DFT results

Compound & Space group & System & Method & DOS near E$_F$ (about ±0.4 eV) [states/eV per atom] & Spin polarization P close to the Fermi level [%] & Maximum site-projected spin moment [μB] \\
\hline
FePt$_2$Ni$_9$ & P4/mmm & - & DFT (r2SCAN) & 1.012 & -67.27 & 3.346 \\
Na4Cr4PAs3 & Pmm2 & +2.4% uniaxial strain along [001], other dimensions held & DFT-PBE & 0.520 & -11.25 & 2.293 \\